{"compound": "α-cristobalite SiO₂(101) with a surface F concentration of 4.9 × 10¹⁴ atoms/cm²", "system": "etch step (*O)SiF3 + H(g) → *OH + SiF3(g) (H• breaking the last Si-O back bond, from the O side; once the site has reacted with 2 HF), 1.63 nm² supercell", "method": "r2SCAN+rVV10", "remark": "this method missed its lab check on barriers; a lower path may exist; semilocal DFT tends to lower or remove radicals' barriers", "forward barrier from the adsorbed state [eV]": 1.53, "saddle-point energy relative to the separated-reactant asymptote [eV]": 1.47, "reverse barrier from the adsorbed products [eV]": 1.02, "overall reaction barrier, taken as the greatest climb from any state to a later one on the energy profile including desorption [eV]": 1.53}